DFT results

crystal, system, theory, remark, result
gaseous Pt(CO)3, name: tricarbonylplatinum, ωB97X-D3(BJ), -, center–ligand internuclear distance R(Pt–C) 1.947 Å; θ(C–Pt–C) 120 °
atomic H adsorbed on Ni/Si-terminated NiSi(111) precovered with 2.6 H per nm², A = 1.54 nm², r2SCAN+rVV10//rev-vdW-DF2, "the same calculation in rev-vdW-DF2 missed its lab check on clean surfaces; the layer rearranges into a higher form than its reference, and a lower one may exist; the clean surface's cell may differ in width", ΔE_ads relative to the clean surface (positive = weaker adsorption) 0.43 eV
one Sr atom on free-standing monolayer 1H-MoS2 with one S vacancy in the upper face, "where it lands from above, in a periodic sheet of 80 atoms", HSE06+rVV10 on r2SCAN+rVV10 geometries, -, HOMO energy referenced to vacuum at the atom-bearing face -5.12 eV; E_LUMO − E_vac (atom side) -3.68 eV
amorphous indium zinc oxide with an atomic In:Zn ratio of 1:3, "O atom (bonded to 2 In and 2 Zn; 2.95 Å from the defect) at interstitial H (charge -1; as a hydroxyl; nearest metals Zn at 2.2 Å, In at 2.4 Å, Zn at 2.5 Å, In at 2.6 Å and Zn at 2.6 Å)", r2SCAN, "such values missed their lab check; a learned potential made the glass; it may ionize in a larger cell; metals trap two of the electrons, and in HSE06 such forms are almost never as stable as charge +1; includes a lasting rearrangement of the glass", ¹⁷O quadrupolar coupling constant C_Q 1.77 MHz; ηQ 0.56
amorphous In-Ga-Zn oxide (In:Ga:Zn = 5:1:6), "Zn atom (with a share of the trapped electrons; neighbours O at 1.90, 1.93 and 2.05 Å; nearest metal In at 2.64 Å; 4.1 Å from the defect) at interstitial H (charge -1; as a hydroxyl; nearest metals Zn at 2.1 Å, In at 2.4 Å, Zn at 2.5 Å, Zn at 2.6 Å and Zn at 2.9 Å)", r2SCAN ΔSCF, "not checked against measurements; a learned potential made the glass; the structure isn't a minimum in HSE06; it may ionize in a larger cell; metals trap two of the electrons, and in HSE06 such forms are almost never as stable as charge +1; includes a lasting rearrangement of the glass; without the cell's charged background, about 0.2 eV higher per unit of positive charge", Zn 2p binding energy relative to the average for zinc in the defect-free film -0.31 eV
"W-doped β-Ga2O3 (C2/m, 4.17% of Ga sites substituted, 1.6×10²¹ cm⁻³)", "charge-neutral periodic doping, site bonded to 6 oxygen atoms, cell fixed to the undoped r2SCAN lattice, dopant site symmetry m, no spin-orbit interaction", LAK on r2SCAN geometries, "not checked against measurements; dopant states pin the Fermi level, so the carrier count is an estimate", M_tot per dopant 2.92 Bohr magnetons; W local moment 2.26 Bohr magnetons; spin moment on the atoms adjacent to W 0.12 Bohr magnetons
the gas-phase dissociative electron attachment e⁻ + MnMe(CO)2 → Mn(CO)2⁻ + CH3, -, CCSD(T)//ωB97X-D3(BJ), not checked against measurements; a ground state's spin is unsure, reaction threshold energy from thermochemistry at 0 K 1.61 eV
a-SiO2 with OH coverage of 4.1 nm⁻², "surface O atom (bonded to Si, and to Hf of the adsorbate; level with the adsorbate-free surface's top heavy atom) beside the adsorbed product of the step O-H* + HfCl4 → O-HfCl3* + HCl, surface concentration Γ = 0.69 nm⁻²", HSE06 ΔSCF on r2SCAN+rVV10 geometries, "its lab check passed, but had no case like this; one small patch, and a learned potential made the glass; the surface is metastable, as it has a lower form; the product may have lower forms", BE(O 1s) relative to E_vac of the surface prior to adsorption (single-line experimental calibration) 537.10 eV; O 1s chemical shift referenced to the substrate's own O 1s line -1.07 eV
"W native oxide, modeled as a-WO3 with 4.1 OH/nm²", "reaction [C2H3O2]* + HfCl4 → Cl* + [C2H3O2]HfCl3 at a full inhibitor layer of acetic acid (bound by AcOH + OH* → C2H3O2* + H2O; 3.4 per nm²), less one molecule per cell,, supercell area of 1.46 nm²", r2SCAN+rVV10, "not checked against measurements; a structure isn't fully relaxed; from a constrained structure, not a true saddle; one patch of a glass that a learned potential made", surface reaction barrier starting from the adsorbed state 1.23 eV
reaction Co(C2H4)2(g) → Co(C2H4)(g) + C2H4(g), -, CCSD(T)//ωB97X-D3(BJ), not checked against measurements; a ground state's spin is unsure, 0 K bond dissociation energy 1.95 eV
F on O's site in amorphous In-Ga-Zn oxide (In:Ga:Zn = 2:2:1), "mean over sites, Fermi level at the conduction band minimum, against ½F2 and ½O2", r2SCAN, "a learned potential made the glass; not checked against measurements; some sites trap no further electrons; some of its traps are shallow in r2SCAN, and may ionise in a larger cell", formation energy at charge -1 0.60 eV
4H-SiC, "As_Si–v_C center, 4H polytype, charge 0, spin 1/2, on the hexagonal site of Si and the quasi-cubic site of C, about Cs symmetry, nucleus: C with 4 Si at 1.87 to 1.91 Å, 4.8 Å from the atom with the most spin, mean of 2 alike", PBEsol on HSE06 geometries, -, carbon-13 contact hyperfine coupling 30.0 MHz; b(¹³C) (where A∥ = a + 2b) 3.52 MHz; spin-up minus spin-down electron count in the atom's Voronoi cell 0.040 electrons